Calculated properties

Formula & Symmetry & Functional & Result \\
\hline
Ca2TeF2 & I4/mmm & DFT-r2SCAN & modulus of rigidity 31.4 GPa; Young's modulus of elasticity 80.1 GPa; Poisson's ratio (μ) 0.28; volumetric mass density 4.18 g/cc; bulk modulus 59.3 GPa; A^U 0.51 \\
CoRhTiSe4 & Cm & DFT-r2SCAN & hole effective mass mh* at 15° from the (001) normal 0.46 m₀; effective mass of holes in the b direction 1.2 m₀; hole mass 15° off the a-axis 2.4 m₀ \\